First-principles data

gaseous GaMe3(CO), name: carbonyltrimethylgallium by PBE0-D3(BJ)//ωB97X-D3(BJ) (remark: not checked against measurements) -> first vertical ionization energy 9.12 eV, adiabatic ionization energy 8.21 eV, electron affinity E(optimized neutral) − E(optimized anion) 0.56 eV, VDE of the anion 1.48 eV
breakup of the free negative ion RuO<sub>2</sub>I<sub>2</sub>⁻ into RuO<sub>2</sub>I⁻ and I fragments by ωB97M-V//ωB97X-D3(BJ) (remark: not checked against measurements; unsure, as CCSD(T) disagrees) -> ΔE of dissociation at 0 K 1.27 eV
HfO<sub>2</sub> in the amorphous state, one Kr atom, one amorphous cell, at its Hf4O4 ring bottleneck, nearest atom 1.99 Å from the center in the gas-free matrix, minimum penetrant–matrix distance Kr–O 2.47 Å by r2SCAN+rVV10 (remark: a learned potential made the glass; bonds of the glass change; a lower path may be missing) -> length of the activated jump 4.4 Å, net displacement of the most displaced host atom in the barrier-crossing event 1.6 Å, E<sub>TS</sub> − E(shallower site) for that single hop at coarser settings 1.37 eV, migration energy E<sub>m</sub> for that individual jump from its deeper side, computed with coarser settings 2.02 eV
reaction Nb(N(CH3)2)5(g) + 2 SiH3N(CH3)2(g) → NbSi2(s) + 7 CH3NCH2(g) + 13/2 H2(g) by optB88-vdW//rev-vdW-DF2 (remark: this method missed its lab check, putting depositions too far uphill) -> reaction energy (electronic) 8.06 eV, ΔG<sub>rxn</sub> (200 °C, each gas at 1 bar) -0.27 eV, ΔG<sub>rxn</sub> (300 °C, each gas at 1 bar) -1.72 eV, ΔG<sub>rxn</sub> (400 °C, each gas at 1 bar) -3.19 eV
diamond cubic Si (Fd-3m), interstitial C next to interstitial C, charge -1, spin 1/2, about Cs symmetry, nucleus: Si with 4 Si at 2.32 to 2.36 Å, 5.12 Å from the atom with the most spin, mean of 2 alike by r2SCAN on HSE06 geometries (remark: the isotropic part lacks core polarization) -> A<sub>iso</sub>(²⁹Si) -18.7 MHz, anisotropic HF interaction constant b for ²⁹Si (defined by A∥ = a + 2b) -1.88 MHz
isolated neutral Y–Ru atom pair, lowest electronic state found, relative to the separated-atom limit by scalar-relativistic CCSD(T) (remark: not checked against measurements) -> E<sub>int</sub> at R = 0.3 Å 10323.8 eV, E<sub>int</sub> at R = 0.5 Å 2509.1 eV, E<sub>int</sub> at R = 0.6 Å 1404.7 eV, E<sub>int</sub> at R = 0.7 Å 842.2 eV, E<sub>int</sub> at R = 0.8 Å 512.1 eV, E<sub>int</sub> at R = 0.9 Å 306.7 eV
bixbyite In<sub>2</sub>O<sub>3</sub> (Ia-3), yttrium-for-indium substitution, charge +1, spin 1/2, on the In site with 6 O at a mean 2.19 Å, about C2 symmetry, nucleus: In with 6 O at 2.16 to 2.24 Å, 2.24 Å from the atom with the most spin, mean of 2 alike by HSE -> ¹¹⁵In nuclear quadrupole coupling constant 154 MHz, quadrupole asymmetry parameter 0.23, Voronoi spin population of the atom -0.004 electrons, s-orbital spin population in the atom's PAW sphere -0.002 electrons, PAW-sphere p spin population of the atom -0.003 electrons
m-ZrO<sub>2</sub> (-101) slab in vacuum (P21/c, 5 cation layers), clean slab by r2SCAN+rVV10 (remark: not checked against measurements; the k-mesh can miss a band edge) -> energy from the valence band maximum to the vacuum level (average of both surfaces) 6.67 eV, E<sub>ea</sub> averaged over the two sides 2.45 eV, calculated bandgap (counting any surface states) 4.23 eV
clean Rh(111), C atom (bonded to 3 H and C) of intact adsorbed EtSH, adsorbate coverage of 1.01 per nm² by r2SCAN on r2SCAN+rVV10 geometries (remark: at best metastable, as a reacted form is lower) -> initial-state Bader charge of C (no core hole) 0.06 e
gas-phase reaction SnH3(NEt2) → SnH3 + NEt2 by CCSD(T)//PBE0-D3(BJ) (remark: not checked against measurements) -> reaction enthalpy for bond cleavage at 298 K 254.7 kJ mol⁻¹
the gas-phase reaction Hf(CH3O)3Cp + cyclo[NHSiH2NHSiH2] → Hf(NHSiH2NHSiH2(cyclo[CHCHCHCHCH]))(CH3O)3, second reactant: a molecular model of a silazane ring of two Si; surface modeled: silicon nitride by ωB97X-D3(BJ) -> reacting Hf-C bond length in reactant 1 2.51 Å, Mayer bond index for the Hf-C bond that reacts in the first reactant 1.56, Hirshfeld charge of Hf in the first reactant 0.73 e
rearranged form of amorphous SiO2 with F, after replacing 2.8 O per nm² by 2 F each, reaction O(surface) + F2(g) → 2 F(surface) + 1/2 O2(g), 1.45 nm² cell by HSE06//r2SCAN+rVV10 (remark: not checked against measurements; one patch of a glass that a learned potential made) -> mean reaction energy between zero coverage and this coverage -4.13 eV
CH<sub>2</sub>C(C)NC on the Co/Si-terminated (100) surface of CoSi by rev-vdW-DF2 (remark: this method missed its lab check) -> formation energy referenced to gas-phase CH<sub>4</sub>, NH<sub>3</sub> and H<sub>2</sub> 6.04 eV
amorphous In-Zn oxide (In:Zn = 1:3), O atom (bonded to 1 In and 3 Zn; 2.95 Å from the defect) at an O vacancy (charge +2; the missing O was bonded to 2 In and 1 Zn; nearest metals In at 2.3 Å, Zn at 2.3 Å, In at 2.7 Å, Zn at 2.8 Å and Zn at 2.9 Å) by HSE06 on r2SCAN geometries (remark: such values missed their lab check; a learned potential made the glass) -> ¹⁷O C_Q 3.00 MHz
MoSi2 (I4/mmm), free-standing 1.26 nm diameter [100] nanowire, 30 atoms per repeat, as Mo10Si20 by r²SCAN -> average bond length change upon relaxation from the ideal cut -1.3 %, maximum internuclear distance across the wire 11.7 Å
amorphous SiO2 with one OH group to six Si (modelled as Si36O75H6), one Ne atom by transition-state theory on PBE0-D3(BJ) on r2SCAN+rVV10 geometries (remark: not checked against measurements; the glass is a bond-switching model; uncertain by an order of magnitude or more; a real film may be far more permeable; in some cells the top is approximate, as no saddle converged) -> lg P at 25 °C (permeability P in mol/(m·s·Pa), dilute permeant, median over 5 cells) -21.4, lg P at 200 °C (permeability P in mol/(m·s·Pa), dilute permeant, median over 5 cells) -18.6, lg P at 400 °C (permeability P in mol/(m·s·Pa), dilute permeant, median over 5 cells) -17.1
amorphous InGaZnO4 (cooled at 270 K/ps), O atom (bonded to 1 In, 1 Ga and 1 Zn; 3.96 Å from the defect) at interstitial H (charge -1; as a hydroxyl; nearest metals Ga at 2.5 Å, In at 2.7 Å, Zn at 3.0 Å, In at 3.4 Å and In at 3.5 Å) by LAK on r2SCAN geometries (remark: such values missed their lab check; a learned potential made the glass; it may ionize in a larger cell; metals trap two of the electrons, and in HSE06 such forms are almost never as stable as charge +1) -> ¹⁷O C_Q 4.68 MHz
gas-phase dissociative ionization e⁻ + In(OEt) → In⁺ + OEt + 2 e⁻ by r2SCAN-D4//ωB97X-D3(BJ) (remark: not checked against measurements; a structure keeps a stray imaginary mode) -> thermodynamic threshold energy at 0 K 9.17 eV
Al(CH<sub>3</sub>)<sub>3</sub>F* + RhF<sub>5</sub>* → Al(CH<sub>3</sub>)<sub>2</sub>F* + Rh(CH<sub>3</sub>)F<sub>5</sub>* on RhAl(110) (Al/Rh termination) by optB88-vdW//rev-vdW-DF2 (remark: the same calculation in rev-vdW-DF2 missed its lab check; only an estimate, as no saddle converged; further bonds break past the saddle) -> activation energy relative to the separately adsorbed reactants 1.50 eV
amorphous In-Ga-Zn oxide (In:Ga:Zn = 2:1:1), Ga atom (with a share of the trapped electrons; neighbours O at 1.84, 1.86 and 1.94 Å; nearest metal Ga at 2.47 Å; 2.68 Å from the defect) at an O vacancy holding one H (charge -1; as H on metal; the missing O was bonded to 1 In, 1 Ga and 2 Zn; nearest metals In at 1.8 Å, Zn at 2.0 Å, Zn at 2.3 Å, Ga at 2.7 Å and Ga at 3.5 Å) by r2SCAN ΔSCF (remark: not checked against measurements; a learned potential made the glass; it may ionize in a larger cell; metals trap two of the electrons, and in HSE06 such forms are almost never as stable as charge +1; without the cell's charged background, about 0.2 eV higher per unit of positive charge) -> E<sub>B</sub>(Ga 2p) − ⟨E<sub>B</sub>(Ga 2p, defect-free film)⟩ -0.75 eV
Si<sub>32</sub>C<sub>16</sub>O<sub>48</sub>H<sub>32</sub> model of organosilicate glass (SiCOH) in which one bridge in four is CH<sub>2</sub>, reaction Si-O + H2 → Si-H + H-O of one molecule with one Si-O bond, for one 1.63 Å Si–O bond selected for low transition-state energy, attacked Si coordinated by 3 O and 1 C, leaving O by 2 Si, Si–O–Si angle 127° by PBE0-D3(BJ) on r2SCAN+rVV10 geometries (remark: the same calculation in r2SCAN+rVV10 missed its lab check on reaction energies; the glass is a bond-switching model) -> overall reaction energy from the free gas molecule and guest-free glass to the product (negative if downhill) 1.59 eV
MgCu2-type SrAl<sub>2</sub>, r2SCAN-relaxed structure by PBEsol + Boltzmann transport with a constant mean free path (remark: the same calculation in r2SCAN missed its lab check) -> weak-field ordinary Hall coefficient at 295 K 3.98 ×10⁻¹⁰ m³/C
Nb (Im-3m), self-supporting film (orientation (110), thickness 1.41 nm), 6-layer slab at 300 K, current in the [1-1-1] direction by RPBE on rescaled r2SCAN geometries (remark: not checked against measurements) -> width-normalized ballistic conductance 24.4 G₀/nm, area-normalized ballistic conductance 1.33 ×10¹⁵ S/m², ballistic conductance per unit area relative to bulk 0.726, conductivity relative to bulk at the same constant relaxation time 0.590
lone W adatom on 1.5% biaxially compressed Mo(110) by r2SCAN+rVV10 (remark: this method missed its lab check on metal adatoms) -> adatom adsorption energy E<sub>ads</sub> (gas-phase atom as zero, negative if bound) -6.422 eV
gas-phase dissociative ionization e⁻ + PhCHO → C7H5O (SMILES O=[C]c1ccccc1) + H⁺ + 2 e⁻, parent molecule: benzaldehyde by PBE0-D3(BJ)//ωB97X-D3(BJ) -> thermodynamic threshold energy at 0 K 17.37 eV
elementary step CHCNC* + * → CHC* + CN* on Ru(10-15) by RPBE//rev-vdW-DF2 -> energy barrier for the surface reaction from the adsorbed initial state 0.43 eV
isolated neutral Cl–La atom pair, lowest-lying electronic state obtained by scalar-relativistic r2SCAN -> energy of the HOMO with the atoms 0.25 Å apart -3.76 eV, energy of the HOMO with the atoms 0.3 Å apart -3.64 eV, energy of the HOMO with the atoms 0.35 Å apart -3.87 eV, energy of the HOMO with the atoms 0.4 Å apart -2.21 eV, energy of the HOMO with the atoms 0.45 Å apart -4.75 eV, energy of the HOMO with the atoms 0.5 Å apart -4.80 eV
CCHCHC adsorbed on Al-terminated γ-TiAl(110) by optB88-vdW//rev-vdW-DF2 (remark: the same calculation in rev-vdW-DF2 missed its lab check) -> formation energy relative to CH<sub>4</sub>(g) and H<sub>2</sub>(g) 3.94 eV
gaseous SiF4(PMe3), name: tetrafluoro(trimethylphosphine)silicon by binary-encounter-Bethe (BEB) theory on Hartree-Fock orbitals with an ωB97M-V threshold (remark: not checked against measurements) -> electron-impact TICS at 70 eV 16.0 Å², electron-impact TICS at 100 eV 16.4 Å², electron-impact TICS at 200 eV 14.0 Å², electron-impact TICS at 500 eV 8.73 Å², electron-impact TICS at 1000 eV 5.42 Å²
Zr (P6<sub>3</sub>/mmc), vacancy-assisted aluminum migration, on the Zr sublattice, in a pair with one Zr vacancy by PBEsol on r2SCAN geometries (remark: the same calculation in r2SCAN missed its lab check on differences between solutes) -> intrinsic diffusion activation energy (equilibrium vacancies) 3.26 eV, extrinsic diffusion activation energy (fixed vacancy concentration) 1.09 eV
YNi<sub>2</sub>Si<sub>2</sub> (I4/mmm), r2SCAN-relaxed structure by r2SCAN + Boltzmann transport with a constant mean free path (remark: not checked against measurements) -> transverse orbital magnetoresistance Δρ/ρ at Bλ = 100 T nm (averaged over three axes) 0.84 %, transverse orbital magnetoresistance Δρ/ρ at Bλ = 1000 T nm (averaged over three axes) 22 %, longitudinal orbital magnetoresistance Δρ/ρ at Bℓ = 100 T nm, averaged over three axes 0.41 %, longitudinal orbital magnetoresistance Δρ/ρ at Bℓ = 1000 T nm, averaged over three axes 9.9 %
reaction Al(EtCp)* → Al* + (EtCp)* on Al/Co-terminated CoAl(110) by harmonic transition-state theory on rev-vdW-DF2 (remark: this method missed its lab check on barriers; DFT didn't follow the whole path) -> log10 of the forward rate coefficient in s⁻¹ at 200 °C 3.0, log10 of the forward rate coefficient in s⁻¹ at 300 °C 4.6, log10 of the forward rate coefficient in s⁻¹ at 400 °C 5.8, log10(k<sub>rev</sub>/s⁻¹) at 300 °C, per site at unit coverages 8.0, log10 of the reaction probability per incident gas molecule at 300 °C 0.0